RhZn2Ga [P63/mmc], (0001) surface, 15.8 Å film; DFT (r2SCAN); work function 4.2 eV
In$_{5}$Rh$_{2}$Zn(001) surface [P4$_{2}$/m], film thickness 3.6 Å; DFT (r2SCAN); mean nearest-neighbour distance 2.650 Å; vertical distance between the film's topmost and bottommost nuclei 3.259 Å; min. internuclear distance 2.613 Å
Y5Sc3P8 [R-3m]; PET-OMAD-S (machine-learned potential); stiffness matrix element C44 77.40 GPa; max. Γ phonon freq. (computed cell) 339.6 cm^-1; ν (Hill average) 0.229; polycrystalline longitudinal sound velocity 6.254 km/s; v$_{t}$ (polycrystal) 3.708 km/s; Θ$_{D}$ (elastic) 446.3 K
Ca$_{8}$Pd$_{6}$Sr [R$\bar{3}$], point defect Va$_\text{Pd}$ (q = 0), supercell size: 30 atoms; DFT (r2SCAN); mean radial shift ⟨Δr⟩ of the defect's first neighbours (negative if inward) 0.056 Å; maximum atomic displacement in the host lattice 0.336 Å
Fe$_{2}$MnNi$_{2}$Pd [P4/mmm]; hybrid DFT (HSE06); calculated energy band gap 0.0 eV
Pd5Au2Zn2 [C2/m]; PET-OMAD-S (machine-learned potential); isotropic shear modulus μ (Hill approximation) 48.81 GPa; modulus of elasticity (Hill average) 133.5 GPa; ν (Hill average) 0.367; polycrystalline longitudinal sound velocity 4.197 km/s; v$_{t}$ (polycrystal) 1.923 km/s; Θ$_{D}$ (elastic) 262.9 K
Cu2ZnIn2S5 [P1]; DFT (r2SCAN); length of lattice vector a 3.911 Å; lattice parameter b 5.475 Å; c-axis length 10.32 Å
Cr$_{2}$HfN$_{4}$Zr [R3m]; DFT-PBEsol; length of lattice vector a 3.099 Å; c-axis length 28.98 Å